Simulation summary

Within r2SCAN, AgHgH3 (Pm-3m) (on the lattice of NaHgH3) is found to have a N(E) within ~0.2 eV of EF of 0.158 states/eV per atom. Co2Cu3 (R-3m, #166) (-0.5% (0001) biaxial strain) was studied in PBE, where its magnetic moment per atom equals 0.63 μB per atom.